{"formula": "rock-salt ZrC", "sg": "Fm-3m", "case": "at 5 GPa", "xc": "GGA-PBE", "remark": "without LO-TO splitting", "highest zone-center phonon frequency [cm-1]": 440, "experiment": "ZrC (Fm-3m) at ambient pressure: zone-centre TO phonon = 13 THz, or 434 cm⁻¹ (zone-centre optical mode, TO and LO not distinguished)"}
{"formula": "CaSe2", "sg": "I4/mmm", "case": "+1% uniaxial strain along [001]", "xc": "PBE+D3(BJ)", "remark": "without LO-TO splitting", "highest zone-center phonon frequency [cm-1]": 249}
{"formula": "KMgScN2", "sg": "P-4m2", "case": "+2.4% uniaxial strain along [001]", "xc": "AM05", "remark": "without LO-TO splitting", "highest zone-center phonon frequency [cm-1]": 504}
{"formula": "BiSbTe3", "case": "two-dimensional structure", "xc": "LDA", "remark": "without LO-TO splitting", "highest zone-center phonon frequency [cm-1]": 178}
{"formula": "Fe3PtNi8", "sg": "Pmmm", "xc": "PET-OMat-S (machine-learned potential)", "remark": "without LO-TO splitting", "highest zone-center phonon frequency [cm-1]": 270}
{"formula": "AgIn", "sg": "P4/mmm", "case": "+1% biaxial strain in the (100) plane", "xc": "GGA-PBEsol", "remark": "without LO-TO splitting", "highest zone-center phonon frequency [cm-1]": 127}
{"formula": "SnGe2S3", "sg": "I4/mmm", "case": "on the lattice of SnGe2Se3", "xc": "SevenNet-0 (machine-learned potential)", "remark": "without LO-TO splitting", "highest zone-center phonon frequency [cm-1]": 215}
{"formula": "Zr2HfO6", "sg": "P-3m1", "xc": "GGA-PBE", "remark": "without LO-TO splitting", "highest zone-center phonon frequency [cm-1]": 595}